{"formula": "nickel", "xc": "SCAN", "density of states within about 0.2 eV of the Fermi energy [states/eV per atom]": 1.131, "mean magnitude of the group velocity on the Fermi surface [10⁵ m/s]": 3.790, "spin polarisation near the Fermi level [%]": -75.54, "max. atomic spin moment m_s [μ_B]": 0.847, "measured": "ordered moment = 0.6 μB (fcc, for Ni, 0 K, neutron diffraction)"}
{"formula": "HfNbS4", "case": "sheet, in-plane ε_xx = ε_yy = +1%", "xc": "DFT (LDA)", "density of states within about 0.2 eV of the Fermi energy [states/eV per atom]": 0.443}
{"formula": "TiIrCo2", "sg": "P4/mmm, tetragonal", "xc": "DFT-r2SCAN", "density of states within about 0.2 eV of the Fermi energy [states/eV per atom]": 0.947, "mean magnitude of the group velocity on the Fermi surface [10⁵ m/s]": 3.243}
{"formula": "ZrCd2", "sg": "Fd-3m", "xc": "DFT-PBE", "density of states within about 0.2 eV of the Fermi energy [states/eV per atom]": 1.382}
{"formula": "NbWMo2", "sg": "P2/m, monoclinic", "case": "(001)-plane biaxial strain: -2%", "xc": "DFT-PBE", "density of states within about 0.2 eV of the Fermi energy [states/eV per atom]": 0.476, "mean magnitude of the group velocity on the Fermi surface [10⁵ m/s]": 7.232, "strain energy per atom [meV atom⁻¹]": 16.04, "avg. in-plane stress (+ = tension) [GPa]": -8.046}
{"formula": "MoReS2Se2", "sg": "P3m1, trigonal", "xc": "rev-vdW-DF2", "density of states within about 0.2 eV of the Fermi energy [states/eV per atom]": 0.522}
{"formula": "HfMoO4", "sg": "Cmmm, orthorhombic", "xc": "DFT-PBEsol", "density of states within about 0.2 eV of the Fermi energy [states/eV per atom]": 0.330, "spin polarisation near the Fermi level [%]": 98.30, "max. atomic spin moment m_s [μ_B]": 1.693}
{"formula": "LiPtF6", "sg": "R-3, rhombohedral", "xc": "DFT-PBE", "density of states within about 0.2 eV of the Fermi energy [states/eV per atom]": 0.966}
{"formula": "PtSiCSn", "sg": "P3m1, trigonal", "case": "(0001)-plane biaxial strain: +1.5%", "xc": "DFT (LDA)", "density of states within about 0.2 eV of the Fermi energy [states/eV per atom]": 0.353}
{"formula": "ordered Zr0.25Hf0.75Si", "sg": "Pm, monoclinic", "case": "(001)-plane biaxial strain: +1.2%", "xc": "DFT-PBEsol", "density of states within about 0.2 eV of the Fermi energy [states/eV per atom]": 0.235}
{"formula": "Fe3MnPtNi", "sg": "P4mm", "xc": "DFT-PBEsol", "remark": "doubtful", "density of states within about 0.2 eV of the Fermi energy [states/eV per atom]": 0.871, "spin polarisation near the Fermi level [%]": -3.56, "max. atomic spin moment m_s [μ_B]": 2.624}
{"formula": "RuRhAl", "sg": "Pmmm, orthorhombic", "xc": "WC", "density of states within about 0.2 eV of the Fermi energy [states/eV per atom]": 1.273, "mean magnitude of the group velocity on the Fermi surface [10⁵ m/s]": 3.004, "spin polarisation near the Fermi level [%]": -2.73, "max. atomic spin moment m_s [μ_B]": 0.346}
{"formula": "ZrSiS4", "sg": "Cmmm, orthorhombic", "xc": "DFT-PBE", "density of states within about 0.2 eV of the Fermi energy [states/eV per atom]": 0.132}
{"formula": "WN", "sg": "P63mc", "case": "+1.5% shear strain between [0001] and [1-100]", "xc": "DFT-PBEsol", "density of states within about 0.2 eV of the Fermi energy [states/eV per atom]": 0.672, "mean magnitude of the group velocity on the Fermi surface [10⁵ m/s]": 3.962, "strain energy per atom [meV atom⁻¹]": 0.535, "τ [GPa]": 0.943}
{"formula": "NbMoN2", "sg": "P-6m2, hexagonal", "xc": "DFT-PBEsol", "density of states within about 0.2 eV of the Fermi energy [states/eV per atom]": 0.440, "mean magnitude of the group velocity on the Fermi surface [10⁵ m/s]": 4.037, "VRH shear modulus G [GPa]": 155.0, "polycrystalline Young's modulus (Hill) [GPa]": 405.8, "C11 [GPa]": 609.5, "C12 [GPa]": 237.0}
{"formula": "AuInClBr", "sg": "Amm2, orthorhombic", "xc": "optB88-vdW", "remark": "doubtful", "density of states within about 0.2 eV of the Fermi energy [states/eV per atom]": 0.046}